formula, case, method, remark, "EB, positive when bound, relative to interstitial F 6.3 Å deep in amorphous InGaZnO4, EF = E_VBM of amorphous InGaZnO4 [eV]", "binding energy (positive if bound) relative to interstitial F 6.3 Å into the amorphous InGaZnO4, Fermi level at mid-gap of amorphous InGaZnO4 [eV]", "Eb (positive if bound) vs. interstitial F 6.3 Å into amorphous InGaZnO4, EF at the conduction band minimum of amorphous InGaZnO4 [eV]"
Sn_Ga with added F near the a-Al2O3/a-InGaZnO4 interface, distance from interface 1 into the amorphous InGaZnO4: 6.9 Å, HSE, one site in one model; includes a wider rearrangement of the stack; not checked against measurements, -2.53, 0.09, 0.23